Calculated properties

- hydroxylated (-111) face of monoclinic-phase HfO2 bearing 2.3 terminal and 2.3 bridging OH groups per square nanometer, surface Hf atom (bonded to 6 O and H; 1.6 Å below the adsorbate-free surface's top heavy atom) beside the adsorbed product of the step O-SiH2(NEt2)* + H2O → O-SiH2(OH)* + HNEt2 (earlier: SiH2(NEt2)2 binds at O-H and loses NEt2 as HNEt2), adsorbate coverage of 0.76 per nm²: r2SCAN+rVV10 (remark: the product may have lower forms) shortest bond length Hf-O 2.01 Å, longest bond length Hf-O 2.21 Å, bond length Hf-H 2.04 Å